Calculated properties

formula; symmetry; system; theory; result
AuPS2; Pm; +2% biaxial strain in the (100) plane; HSE06+D3; "longest distance from P to its first shell of neighbours 2.289 Å; strain normal to the (100) plane -1.504 %"
TaNbAsP; Pc; +1.5% biaxial strain in the (010) plane; r2SCAN; "longest distance from P to its first shell of neighbours 2.646 Å; strain normal to the (010) plane -0.635 %"
PbSnCd₂Ge₂P₂As₂; P1; -; r2SCAN; longest distance from P to its first shell of neighbours 2.715 Å
Al₂B₄N₃P₃; C222; -1.5% uniaxial strain parallel to [100]; r2SCAN; "longest distance from P to its first shell of neighbours 2.247 Å; mean transverse strain 0.484 %"
B₃N₂P; Imm2; (100) in-plane biaxial strain of +1.2%; PBEsol; "longest distance from P to its first shell of neighbours 1.936 Å; strain normal to the (100) plane -0.320 %"
BaHfP2O8; C2/m; -1.5% uniaxial strain along [001]; r2SCAN; "longest distance from P to its first shell of neighbours 1.552 Å; mean transverse strain 0.431 %"
Ga3AlPN3; Pm; -1.6% uniaxial strain along [100]; r2SCAN; "longest distance from P to its first shell of neighbours 2.261 Å; mean transverse strain 0.336 %"
Al₃GaN₂P₂; Pm; +1.5% uniaxial strain parallel to [001]; r2SCAN; "longest distance from P to its first shell of neighbours 2.386 Å; mean transverse strain -0.374 %"